compound & symmetry & system & theory & volume [Å³/atom] \\
\hline
HfTi2CN2 & #71 & -1.6% biaxial strain in the (100) plane & DFT-PBEsol & 10.1 \\
TiAlPbLaO6 & #131 & - & DFT-PBEsol & 11.4 \\